Computed values

Formula & Functional & Remark & Result \\
\hline
Fm-3m Al(111) on Im-3m K(111) & r²SCAN+rVV10 & - & work of separation 0.728 J m-2; shortest interfacial contact distance 3.29 Å; work function difference (Al minus K) 1.90 eV \\
Nb$_{2}$O$_{5}$ (111) [C2/c] deposited on La$_{2}$SiO$_{5}$ (100) [P2$_{1}$/c] & r²SCAN+rVV10 & - & work of separation 1.40 J m-2; shortest interfacial contact distance 2.02 Å; dipole potential step across the interface 1.60 eV \\
TiN (100) [Fm$\bar{3}$m] deposited on HfO$_{2}$ (110) [Fm$\bar{3}$m], lattice match 2 & r²SCAN+rVV10 & this method failed a lab check: work of separation & work of separation 1.57 J m-2 \\
Pt (100) [Fm$\bar{3}$m] deposited on NdS$_{2}$ (100) [P2$_{1}$/c] & r²SCAN+rVV10 & this method failed a lab check: work of separation & work of separation 2.38 J m-2 \\